[r2SCAN+rVV10] niobium subcarbide (space group P-3m1): density of states within about 0.4 eV of the Fermi level = 0.394 states/eV per atom
[HSE06] HfW2TiSi4 (space group Pm), Ga substituting for Si (site 1 of 4), 1 in 16: density of states within about 0.4 eV of the Fermi level = 0.319 states/eV per atom
[HSE06] Mg-Pt-Pd compound Mg3PtPd2 (space group P4/mmm): density of states within about 0.4 eV of the Fermi level = 0.199 states/eV per atom
[r²SCAN] Ta2CrMn3 (space group R-3m), Mo substituting for Ta, 1 in 8 (remark: doubtful): density of states within about 0.4 eV of the Fermi level = 0.752 states/eV per atom, spin polarisation near the Fermi level = 20.59 %, net spin moment of the cell = 19.03 μB, largest spin moment on one atom = 2.382 μB
[r²SCAN] LaZrTe3 (space group C2/m), neutral Zr vacancy, 30-atom cell: density of states within about 0.4 eV of the Fermi level = 0.390 states/eV per atom
[HSE03] CGe9 (space group Cm), Ge_i^{0} defect, simulation box of 30 atoms: density of states within about 0.4 eV of the Fermi level = 0.101 states/eV per atom
[HSE06] Y-Pd-Ga compound Y2PdGa (space group P21/m), Zn_Pd defect, sublattice concentration 1/8 (remark: doubtful: the k-mesh, or the interpolation on it, may be too coarse): density of states within about 0.4 eV of the Fermi level = 0.442 states/eV per atom
[HSE06] Ca-Nb-Sn compound CaNb6Sn6 (space group P6/mmm), Cd_Sn defect (site 1 of 3), sublattice concentration 1/12: density of states within about 0.4 eV of the Fermi level = 0.465 states/eV per atom
[GGA-PBEsol] magnesium rhodium aluminum silicide Mg3RhAl3Si2 (space group P31m), V_Si^{0} defect, simulation box of 54 atoms (remark: doubtful): density of states within about 0.4 eV of the Fermi level = 0.298 states/eV per atom
[HSE06] manganese copper oxide MnCu3O4 (space group Fmmm): density of states within about 0.4 eV of the Fermi level = 0.186 states/eV per atom, spin polarisation near the Fermi level = 94.16 %, largest spin moment on one atom = 3.487 μB
[r2SCAN+rVV10] NbRhAs2 (space group Pnma), Co substituting for Rh, 1 in 8: density of states within about 0.4 eV of the Fermi level = 0.481 states/eV per atom
[r²SCAN] palladium nickel antimonide PdNiSb4 (space group P21/c): density of states within about 0.4 eV of the Fermi level = 0.363 states/eV per atom
[r2SCAN+SOC] L12 NbRu3, Lu_Nb defect, sublattice concentration 1/8: density of states within about 0.4 eV of the Fermi level = 1.109 states/eV per atom
[rVV10] Mo3Se6TaTe2 (space group Cm): density of states within about 0.4 eV of the Fermi level = 0.411 states/eV per atom
[HSE06] Zr-Co-Sn compound Zr6CoSn2 (space group P-62m), Zr_Sn^{0} defect, simulation box of 27 atoms (remark: doubtful: a missing or small moment may come from starting with too little spin, or none): density of states within about 0.4 eV of the Fermi level = 0.743 states/eV per atom
[GGA-PBEsol] NbCr2Se6, neutral Nb-on-Cr antisite in a sheet, 27-atom cell: density of states within about 0.4 eV of the Fermi level = 0.451 states/eV per atom, spin polarisation near the Fermi level = 12.64 %, largest spin moment on one atom = 2.344 μB
[HSE06] Ba-Ga compound Ba5Ga (space group P4/mmm): density of states within about 0.4 eV of the Fermi level = 1.172 states/eV per atom
[rSCAN] tin sesquiselenide (space group R-3m): density of states within about 0.4 eV of the Fermi level = 0.394 states/eV per atom
[r2SCAN+SOC] Hf-Pd-In compound Hf2Pd3In (space group P-3m1), Al_In defect, sublattice concentration 1/6: density of states within about 0.4 eV of the Fermi level = 0.577 states/eV per atom
[vdW-DF2] Y-Rh compound Y7Rh3 (space group P63mc), Lu_Y defect (site 1 of 3), sublattice concentration 1/28: density of states within about 0.4 eV of the Fermi level = 1.081 states/eV per atom
[optB86b-vdW] V-Ir compound VIr3 (space group Pm-3m): density of states within about 0.4 eV of the Fermi level = 0.706 states/eV per atom
[GGA-PBEsol] zirconium titanium niobium nitride Zr2TiNbN4 (space group P4mm), Cl_N defect (next to 4 Nb, 1 Ti and 1 Zr), sublattice concentration 1/16: density of states within about 0.4 eV of the Fermi level = 0.417 states/eV per atom
[GGA-PBEsol] In6IrSSe2 (space group P1), Te_Se defect (5-fold site), sublattice concentration 1/6: density of states within about 0.4 eV of the Fermi level = 0.219 states/eV per atom
[vdW-DF3-opt2] HfSe3Te3Zr2, As_Te defect (site 3 of 3) in a sheet, sublattice concentration 1/9: density of states within about 0.4 eV of the Fermi level = 0.183 states/eV per atom
[optB88-vdW] dititanium carbide (space group I41/amd), Cu_Ti defect, sublattice concentration 1/16: density of states within about 0.4 eV of the Fermi level = 0.676 states/eV per atom
[optB88-vdW] Mg-Zn-Ga compound Mg6ZnGa (space group Fmmm), Au_Mg defect (next to 2 Ga, 8 Mg and 2 Zn), sublattice concentration 1/24: density of states within about 0.4 eV of the Fermi level = 0.385 states/eV per atom
[HISS] Fe4Pt3Ni5 (space group Pm), neutral Fe vacancy (next to 2 Fe, 6 Ni and 4 Pt), 24-atom cell (remark: doubtful: the cells may be in different spin or electronic states, so their differences needn't come from the stated change): density of states within about 0.4 eV of the Fermi level = 0.227 states/eV per atom, spin polarisation near the Fermi level = -31.38 %, net spin moment of the cell = 34.8 μB, largest spin moment on one atom = 3.562 μB
[r²SCAN] Mg-Ti-Rh-In compound Mg2TiRh4In (space group P4/mmm), Si_In defect, sublattice concentration 1/4: density of states within about 0.4 eV of the Fermi level = 0.243 states/eV per atom
[r2SCAN+D3(BJ)-ATM] ikunolite (Bi4S3), Bi_i^{0} defect, simulation box of 28 atoms: density of states within about 0.4 eV of the Fermi level = 0.186 states/eV per atom
[r²SCAN] manganese aluminum gallium boride Mn6AlGa2B6 (space group C2/m) (remark: doubtful: the cells may be in different spin or electronic states, so their differences needn't come from the stated change): density of states within about 0.4 eV of the Fermi level = 0.599 states/eV per atom, spin polarisation near the Fermi level = -27.70 %, largest spin moment on one atom = 2.319 μB
[MS0] Ca-Pt-Au compound Ca2PtAu (space group Fm-3m), Na_Ca defect, sublattice concentration 1/16: density of states within about 0.4 eV of the Fermi level = 0.415 states/eV per atom
[GGA-PBEsol] MnSn2 (space group I4/mcm), Ru substituting for Mn, 12.5% Ru: density of states within about 0.4 eV of the Fermi level = 0.593 states/eV per atom, spin polarisation near the Fermi level = -24.06 %, net spin moment of the cell = 15.12 μB, largest spin moment on one atom = 2.704 μB